DFT results

## the aqueous equilibrium [In(H2O)6]³⁺ + C7H6N2 ⇌ [In(C7H6N2)(H2O)5]³⁺ + H2O, ligand, in any protonation state: benzimidazole
PBE0-D3(BJ)/SMD//B3LYP-D4 with no outer waters results
remark: the same calculation in ωB97M-V/SMD missed its lab check; the method's mean absolute error on like measurements is 8.8 log units
log K for binding at 25 °C: 5.6

## the aqueous equilibrium [Cu(H2O)6]²⁺ + C3H6NO3⁻ ⇌ [Cu(C3H6NO3)(H2O)4]⁺ + 2 H2O, ligand, in any protonation state: L-serinate
PBE0-D3(BJ)/SMD//B3LYP-D4 with 12 explicit outer waters results
remark: the same calculation in ωB97M-V/SMD missed its lab check; the method's mean absolute error on like measurements is 2.2 log units
log K for binding at 25 °C: 11.9

## reaction of [Fe(H2O)6]²⁺ with C3H3N2⁻ in water to give [Fe(C3H4N2)(OH)(H2O)4]⁺ and H2O, ligand, in any protonation state: pyrazole
ωB97M-V/SMD//B3LYP-D4 with 12 explicit outer waters results
remark: this method missed its lab check; the method's mean absolute error on like measurements is 1.8 log units
log K for binding at 25 °C: 10.0
ΔG° of reaction at 25 °C: -57.0 kJ/mol

## anation of [NiF3(H2O)3]⁻ by F⁻ to [NiF4(H2O)2]²⁻ in aqueous media (leaving group H2O)
r2SCAN-D4/SMD//B3LYP-D4 with 12 explicit outer waters results
remark: the same calculation in ωB97M-V/SMD missed its lab check; the method's mean absolute error on like measurements is 1.9 log units; a species may have a lower form
log K for binding at 25 °C: -2.6

## complexation reaction [RuF4(H2O)2] + F⁻ ⇌ [RuF5(H2O)]⁻ + H2O in aqueous solution
ωB97M-V/SMD//B3LYP-D4 with 12 explicit outer waters results
remark: this method missed its lab check; the method's mean absolute error on like measurements is 1.8 log units
log K for binding at 25 °C: 1.3
ΔG° of reaction at 25 °C: -7.7 kJ/mol

## the aqueous equilibrium [Bi(H2O)8]³⁺ + C3H4N2 ⇌ [Bi(C3H4N2)(H2O)7]³⁺ + H2O, ligand, in any protonation state: imidazole
r2SCAN-D4/SMD//B3LYP-D4 with no outer waters results
remark: the same calculation in ωB97M-V/SMD missed its lab check; the method's mean absolute error on like measurements is 8.8 log units
log K for binding at 25 °C: 3.0

## displacement of H2O from [Fe(H2O)6]³⁺ by C3H3NS to form [Fe(C3H3NS)(H2O)5]³⁺ in aqueous solution, ligand, in any protonation state: thiazole
PBE0-D3(BJ)/SMD//B3LYP-D4 with 12 explicit outer waters results
remark: the same calculation in ωB97M-V/SMD missed its lab check; the method's mean absolute error on like measurements is 2.2 log units
log K for binding at 25 °C: 2.1

## the aqueous equilibrium [Sn(H2O)5]²⁺ + SO4²⁻ ⇌ [Sn(SO4)(H2O)3] + 2 H2O, ligand, in any protonation state: sulfate
ωB97M-V/SMD//B3LYP-D4 with 12 explicit outer waters plus a DLPNO-CCSD(T) correction found without them results
remark: the same calculation in ωB97M-V/SMD missed its lab check; the method's mean absolute error on like measurements is 2.3 log units
log K for binding at 25 °C: 3.6

## aqueous equilibrium [GeCl4] + Cl⁻ + H2O ⇌ [GeCl5(H2O)]⁻
PBE0-D3(BJ)/SMD//B3LYP-D4 with no outer waters results
remark: the same calculation in ωB97M-V/SMD missed its lab check; the method's mean absolute error on like measurements is 8.8 log units
log K for binding at 25 °C: 0.4

## the aqueous equilibrium [MoCl5(H2O)]⁻ + Cl⁻ ⇌ [MoCl6]²⁻ + H2O
r2SCAN-D4/SMD//B3LYP-D4 with no outer waters results
remark: the same calculation in ωB97M-V/SMD missed its lab check; the method's mean absolute error on like measurements is 8.8 log units; a species may have a lower form
log K for binding at 25 °C: 4.7

## displacement of 2 H2O from [Cu(H2O)6]²⁺(aq) by C3H6NO2⁻(aq) to form [Cu(C3H6NO2)(H2O)4]⁺(aq), ligand, in any protonation state: L-alaninate
PBE0-D3(BJ)/SMD//B3LYP-D4 with no outer waters results
remark: the same calculation in ωB97M-V/SMD missed its lab check; the method's mean absolute error on like measurements is 8.8 log units
log K for binding at 25 °C: 20.2

## ligand substitution in water (C2H6O7P2²⁻ + [In(H2O)6]³⁺ ⇌ [In(C2H6O7P2)(H2O)4]⁺ + 2 H2O), ligand, in any protonation state: 1-hydroxyethane-1,1-diphosphonate
ωB97M-V/SMD//B3LYP-D4 with no outer waters results
remark: this method missed its lab check; the method's mean absolute error on like measurements is 8.1 log units
log K for binding at 25 °C: 21.4
ΔG° of reaction at 25 °C: -122.0 kJ/mol

## the aqueous equilibrium [Zn(H2O)6]²⁺ + C2H8N2 ⇌ [Zn(C2H8N2)(H2O)4]²⁺ + 2 H2O, ligand, in any protonation state: ethylenediamine
ωB97M-V/SMD//B3LYP-D4 with 12 explicit outer waters plus a DLPNO-CCSD(T) correction found without them results
remark: the same calculation in ωB97M-V/SMD missed its lab check; the method's mean absolute error on like measurements is 2.3 log units; a structure keeps a stray imaginary mode
log K for binding at 25 °C: 11.3

## formation of [Co(NH2OH)(H2O)5]²⁺ from [Co(H2O)6]²⁺ and NH2OH in aqueous solution with release of H2O, ligand, in any protonation state: hydroxylamine
PBE0-D3(BJ)/SMD//B3LYP-D4 with 12 explicit outer waters results
remark: the same calculation in ωB97M-V/SMD missed its lab check; the method's mean absolute error on like measurements is 2.2 log units
log K for binding at 25 °C: 5.0

## [Ga(H2O)6]³⁺ + CH3O3S⁻ ⇌ [Ga(CH3O3S)(H2O)5]²⁺ + H2O in water, ligand, in any protonation state: methanesulfonate
ωB97M-V/SMD//B3LYP-D4 with 12 explicit outer waters results
remark: this method missed its lab check; the method's mean absolute error on like measurements is 1.8 log units
log K for binding at 25 °C: 1.4
ΔG° of reaction at 25 °C: -7.8 kJ/mol

## the aqueous equilibrium [Mn(H2O)6]²⁺ + C4H4O6²⁻ ⇌ [Mn(C4H4O6)(H2O)3] + 3 H2O, ligand, in any protonation state: L-tartrate
ωB97M-V/C-PCM//B3LYP-D4 with no outer waters results
remark: the same calculation in ωB97M-V/SMD missed its lab check
log K for binding at 25 °C: 14.8